hydrogen interstitial (H_i) in amorphous InGaZnO4, averaged over all O with 2 In and 1 Ga nearest neighbours by r2SCAN (remark: a learned potential made the glass; not checked against measurements) => energy relative to the average O site (charge +1) -0.16 eV